Calculated properties

Sn₄Ni₃ (space group #12), Ni3Sn4-type structure, axes b < c < a, β = 105°, in shear on (001) along [010], other stresses relaxed by r2SCAN -> lowest Christoffel eigenvalue ρv² over all propagation directions at 16.3% shear strain 12.1 GPa
PtAl2 (space group Fm-3m), fluorite-type structure, in compression along [110], other stresses relaxed by r2SCAN -> minimum Christoffel stiffness over all directions and polarizations (4% strain in compression) 12.3 GPa, minimum Christoffel stiffness over all directions and polarizations (5% strain in compression) 11.1 GPa